CTa2, thin film exposing the (11-20) face, ca. 8 Å thick, outermost tantalum exchanged for scandium / DFT-PBEsol / mean nearest-neighbour distance 2.109 Å / out-of-plane distance between the outermost atoms 6.331 Å / nearest-neighbour separation between a substitutional atom and the host film 2.086 Å
Sc2Te3(001) (space group Fddd, no. 70), 12.2 Å thick / DFT-HSE06 / mean nearest-neighbour distance 2.840 Å / film thickness measured between the outermost atomic centers 10.49 Å / minimum nearest-neighbour distance 2.772 Å
RhNiCuGa, (110) film, about 8 Å thick, with Ag for the outermost Cu / DFT-PBEsol / mean nearest-neighbour distance 2.479 Å / out-of-plane distance between the outermost atoms 7.215 Å / nearest-neighbour separation between a substitutional atom and the host film 2.604 Å
Sr2Cu2Zn (space group Immm), (100) surface, 6.3 Å film / DFT-r2SCAN / mean nearest-neighbour distance 2.765 Å / film thickness measured between the outermost atomic centers 4.476 Å / minimum nearest-neighbour distance 2.423 Å
Ag2B2SSe3 (space group C2), (100) surface, 9.0 Å film / DFT-HSE06 / mean nearest-neighbour distance 2.089 Å / film thickness measured between the outermost atomic centers 9.182 Å / minimum nearest-neighbour distance 1.881 Å
SrV3O8 (space group C2/m), (100) surface, 12.9 Å film / DFT-r2SCAN / mean nearest-neighbour distance 1.752 Å / film thickness measured between the outermost atomic centers 12.61 Å / minimum nearest-neighbour distance 1.573 Å
CdHg4Se4Te(100) (space group I-4m2, no. 119), 8.8 Å thick / DFT-r2SCAN / mean nearest-neighbour distance 2.629 Å / film thickness measured between the outermost atomic centers 7.381 Å / minimum nearest-neighbour distance 2.589 Å
At2Br (space group C2, no. 5), 2D form, 1L / r2SCAN+D3(BJ) / mean nearest-neighbour distance 2.864 Å / out-of-plane distance between the outermost atoms 4.421 Å / unit-cell edge length a 4.624 Å / cell length b 12.42 Å
MnFe2Ni(110) (space group P4mm, no. 99), 6.9 Å thick / DFT-PBEsol (remark: doubtful) / mean nearest-neighbour distance 2.397 Å / film thickness measured between the outermost atomic centers 5.536 Å / minimum nearest-neighbour distance 2.364 Å
Cu2Al (space group P-3m1), (10-10) surface, 10.7 Å film / DFT-r2SCAN / mean nearest-neighbour distance 2.464 Å / film thickness measured between the outermost atomic centers 9.273 Å / minimum nearest-neighbour distance 2.395 Å
SrMgPt2Sn(100) (space group I-4m2, no. 119), 8.7 Å thick / DFT-r2SCAN / mean nearest-neighbour distance 2.745 Å / film thickness measured between the outermost atomic centers 6.645 Å / minimum nearest-neighbour distance 2.585 Å
PdFeOTe(101) (space group P4/nmm, no. 129), 7.0 Å thick / DFT-PBEsol / mean nearest-neighbour distance 2.259 Å / film thickness measured between the outermost atomic centers 6.256 Å / minimum nearest-neighbour distance 1.865 Å
CsAuF6 (space group R-3), (11-20) surface, 8.0 Å film / DFT-r2SCAN / mean nearest-neighbour distance 2.053 Å / film thickness measured between the outermost atomic centers 6.903 Å / minimum nearest-neighbour distance 1.903 Å
Fe2Co(110) (space group I4/mmm, no. 139), 7.9 Å thick / DFT-r2SCAN / mean nearest-neighbour distance 2.401 Å / film thickness measured between the outermost atomic centers 5.994 Å / minimum nearest-neighbour distance 2.374 Å
V3C2(010) (space group Cmcm, no. 63), 13.9 Å thick / DFT-r2SCAN / mean nearest-neighbour distance 1.980 Å / film thickness measured between the outermost atomic centers 13.00 Å / minimum nearest-neighbour distance 1.914 Å
YFeF6 (space group C2/m, no. 12), 2D form, 1L / r2SCAN+rVV10 / mean nearest-neighbour distance 1.967 Å / out-of-plane distance between the outermost atoms 2.553 Å / unit-cell edge length a 6.504 Å
melilite-type Be2Pr2GeO7(100), 3.8 Å thick / DFT-PBEsol (remark: not the ground state) / mean nearest-neighbour distance 1.696 Å / film thickness measured between the outermost atomic centers 2.547 Å / minimum nearest-neighbour distance 1.522 Å
Hg3ZnS4 (space group Cm), (010) surface, 6.1 Å film / DFT-HSE06 / mean nearest-neighbour distance 2.401 Å / film thickness measured between the outermost atomic centers 4.468 Å / minimum nearest-neighbour distance 2.275 Å
SrIr2Ge2(100) (space group I4/mmm, no. 139), 6.3 Å thick / DFT-r2SCAN / mean nearest-neighbour distance 2.570 Å / film thickness measured between the outermost atomic centers 4.613 Å / minimum nearest-neighbour distance 2.361 Å
CaBe2Ge2-type SrPd2Sb2(100), 9.3 Å thick / DFT-r2SCAN / mean nearest-neighbour distance 2.748 Å / film thickness measured between the outermost atomic centers 7.333 Å / minimum nearest-neighbour distance 2.587 Å
NbCo6Al5 (space group Cmmm), (010) surface, 12.2 Å film / DFT-PBEsol / mean nearest-neighbour distance 2.433 Å / film thickness measured between the outermost atomic centers 10.39 Å / minimum nearest-neighbour distance 2.381 Å
Ca4Sb2N(100) (space group I4/mmm, no. 139), 9.5 Å thick / DFT-r2SCAN / mean nearest-neighbour distance 2.645 Å / film thickness measured between the outermost atomic centers 7.548 Å / minimum nearest-neighbour distance 2.357 Å
KCuTe(11-20) (space group P-6m2, no. 187), 6.6 Å thick / DFT-HSE06 / mean nearest-neighbour distance 2.764 Å / film thickness measured between the outermost atomic centers 4.782 Å / minimum nearest-neighbour distance 2.438 Å
ZrMo3C2N2(010) (space group C2/m, no. 12), 4.4 Å thick / DFT-r2SCAN / mean nearest-neighbour distance 2.000 Å / film thickness measured between the outermost atomic centers 4.068 Å / minimum nearest-neighbour distance 1.894 Å